(100) α-CuO6V2 surface, 6.7 Å film | DFT (LDA) (remark: doubtful) | magnetic moment per atom 0.05 μB per atom
Ni, slab model of the (0001) surface, about 8 Å thick, with Pd for the outermost Ni | DFT-PBE | magnetic moment per atom 0.44 μB per atom
(001) CoRh surface [C2/m], 7.9 Å film | DFT-PBEsol | magnetic moment per atom 1.23 μB per atom
Ti3CrN4 [C2/m], (010) surface, 5.9 Å film | DFT-PBEsol | magnetic moment per atom 0.22 μB per atom
Ta, slab model of the (110) surface, about 14 Å thick, with Ti for the outermost Ta | DFT (LDA) | magnetic moment per atom 0.00 μB per atom
karelianite (O3V2) | PBE+D2 | magnetic moment per atom 0.44 μB per atom
FeCoB2 [P21/m] | DFT (r2SCAN) | magnetic moment per atom 0.31 μB per atom
Fe4Ni, slab model of the (001) surface, about 7 Å thick, with W for the outermost Fe | DFT-PBEsol | magnetic moment per atom 0.90 μB per atom
FeNi, slab model of the (101) surface, about 10 Å thick ({111} on the underlying cubic axes), with Al for the outermost Fe | DFT-PBE | magnetic moment per atom 0.98 μB per atom
Co6N2TiV [Fm-3m] | DFT (LDA) | magnetic moment per atom 0.63 μB per atom
Br2MnS2Ti [Pmm2], free-standing 2D crystal, 1 layer | rev-vdW-DF2 | magnetic moment per atom 0.81 μB per atom
CrSn2 [P6422] | DFT (LDA) | magnetic moment per atom 0.69 μB per atom
VO2, (100) film, about 9 Å thick | DFT-PBEsol | magnetic moment per atom 0.33 μB per atom
CoFeNi6Pd6V2 [I-42m] | PW91 | magnetic moment per atom 0.52 μB per atom
CrCuSe2 [R3m] | vdW-DF2 | magnetic moment per atom 0.75 μB per atom
Co3Al [Pm-3m], (111) surface, 6.1 Å film | DFT-PBEsol | magnetic moment per atom 1.09 μB per atom
LaCeO2Te [I4mm] | DFT-PBE | magnetic moment per atom 0.20 μB per atom
CoFeP [P-62m] | DFT (LDA) | magnetic moment per atom 0.69 μB per atom
CoGeTi [P31m] | DFT-PBE | magnetic moment per atom 0.08 μB per atom
GdLuO3 [Pnma] | DFT-PBE | magnetic moment per atom 1.40 μB per atom
(100) GaMnNi2 surface [I4/mmm], 3.7 Å film | DFT-PBEsol | magnetic moment per atom 1.12 μB per atom
O4RuTi [Cmmm] | DFT-PBE | magnetic moment per atom 0.22 μB per atom
FeS2Ti [P-3m1] | DFT-PBE | magnetic moment per atom 0.56 μB per atom
(110) L10-ordered GaMn surface, 11.3 Å film | DFT-PBE | magnetic moment per atom 1.31 μB per atom